Simulation summary

PBE run on SnCdO₃ [No. 161] finished: electron effective mass m* = 0.15 m₀
PBE run on K8SeO3 [Pm-3m] finished: electron effective mass m* = 0.37 m₀
PBE run on Al₂YLaO₆ [No. 123], strained +0.75% in shear between [110] and [001] finished: electron effective mass m* = 0.52 m₀
PBEsol run on Lu2GaAlO6 [R3] finished: electron effective mass m* = 0.39 m₀
r2SCAN run on TiZrCa₂O₆ [No. 99] (remark: doubtful) finished: electron effective mass m* = 0.93 m₀
PBEsol run on Mg₄NAsCl₂ [No. 119] finished: electron effective mass m* = 0.20 m₀
PW91 run on K₃SbTe₄ [No. 161], -1.6% axial strain in the [112̄0] direction finished: electron effective mass m* = 0.45 m₀
PBE+D3(BJ) run on K3LiGe4 [Pnma] finished: electron effective mass m* = 0.39 m₀
PBE run on ZnSnSSe [No. 156] finished: electron effective mass m* = 0.41 m₀
r2SCAN+rVV10 run on Sc2AlN3 [Immm], -3% biaxial strain in the (001) plane finished: electron effective mass m* = 0.33 m₀
PBE run on ZnCd₃S₄ [No. 6], +1% biaxial strain parallel to (001), zero out-of-plane strain finished: electron effective mass m* = 0.13 m₀
LDA run on GaB₅N₃P₃ [No. 38] finished: electron effective mass m* = 0.14 m₀
PBEsol run on SnMgS2 [P4mm] finished: electron effective mass m* = 0.35 m₀
PBEsol run on SnPbSr₂O₆ [No. 87] finished: electron effective mass m* = 0.27 m₀
LDA (VWN) run on AlN [No. 194], 1.5 GPa finished: electron effective mass m* = 0.28 m₀
PBE+D3(BJ) run on Mo2Se3Te [P3m1] finished: electron effective mass m* = 0.52 m₀